ZrMo2ReS8 (P3m1); GFN1-xTB (tight binding) (remark: doubtful: it relaxed to a cell whose proportions differ from the given one's by over 8%); density of states within about 0.4 eV of the Fermi level: 0.260 states/eV per atom
AgPd6AuSn4 (P-3m1), at p = 1.5 GPa; r2SCAN (remark: doubtful); density of states within about 0.4 eV of the Fermi level: 0.314 states/eV per atom
Pt3Si7 (Im-3m); PBEsol; density of states within about 0.4 eV of the Fermi level: 0.300 states/eV per atom
HfNbGe2O8 (P-4m2), at p = 4.5 GPa; PBE; density of states within about 0.4 eV of the Fermi level: 0.178 states/eV per atom
4Hc-tantalum diselenide; r²SCAN+rVV10 (remark: doubtful); density of states within about 0.4 eV of the Fermi level: 0.627 states/eV per atom
Nb2CN (P4/mmm); optB86b-vdW; density of states within about 0.4 eV of the Fermi level: 0.436 states/eV per atom
Ga3Al2InSb6 (Cm), uniaxially strained by +0.8% along [100]; PBEsol; density of states within about 0.4 eV of the Fermi level: 0.402 states/eV per atom
Ru3PtNi3Ge4 (P3m1), (0001) plane strained biaxially by -2.25%, remaining dimensions unchanged; PBEsol; density of states within about 0.4 eV of the Fermi level: 0.672 states/eV per atom; energy relative to the unstrained cell: 23.95 meV/atom; mean in-plane stress, positive in tension: -12.96 GPa
BaMnZn2 (P4/mmm), ferromagnetic; PBEsol; density of states within about 0.4 eV of the Fermi level: 0.657 states/eV per atom; spin polarisation near the Fermi level: -15.80 %; largest spin moment on one atom: 3.483 μB
Pt2Ge (Pnma), on the lattice of Ni2Ge; PBEsol; density of states within about 0.4 eV of the Fermi level: 0.311 states/eV per atom
Ta4Pb4C5Ge3 (P3m1); r2SCAN; density of states within about 0.4 eV of the Fermi level: 0.482 states/eV per atom
ReMoO5 (Cc), biaxial ε∥ = +2%, (100) plane; PBE; density of states within about 0.4 eV of the Fermi level: 0.383 states/eV per atom; energy relative to the unstrained cell: 7.078 meV/atom; mean in-plane stress, positive in tension: 4.905 GPa